First-principles data

formula  space group  method  shear modulus [GPa]  Young's modulus [GPa]
LiSb3O8  P2_1/c, no. 14  r2SCAN  83  208
Ti-In-Bi compound Ti6InBi  Pm-3, no. 200  r2SCAN  61  154
ZrNiAl-type LaPtSn  -  r2SCAN  47  122
titanium zinc oxide Ti3ZnO  Pm-3m, no. 221  PBEsol  25  72
Li2PdH2  I4/mmm  r2SCAN+rVV10  34  84
samarium magnesium platinum oxide Sm2MgPtO6  P2_1/c, no. 14  r2SCAN  76  199
CuGePS  R3m, no. 160  r2SCAN+rVV10  47  119
AgGaSnSe4  I-4  r2SCAN  15  40
Co(NO3)2·2H2O  P21/c  r2SCAN+U+rVV10  18  44
Mn-Fe-Al compound MnFe5Al6  C2/m, no. 12  r2SCAN  83  200
normal spinel MgIn2O4  -  r2SCAN+U  65  170
Nd3As2Se  Immm, no. 71  r2SCAN  50  123
Ba6PtAg  C2  r2SCAN  5  14
La3CSb  Cmcm, no. 63  r2SCAN  32  81
lithium molybdenum oxide LiMo2O4  Imma, no. 74  r2SCAN+U+rVV10  43  112
titanium vanadium oxide Ti6VO12  R-3, no. 148  r2SCAN  50  139